{"compound": "gaseous WO2(OtBu)2⁺", "system": "doublet, cation of: bis(tert-butoxo)dioxotungsten", "method": "ωB97X-D3(BJ)", "max Hirshfeld ρ_spin (one lone O on the central W)": 0.88, "Hirshfeld spin population on each tert-butoxo ligand": 0.00}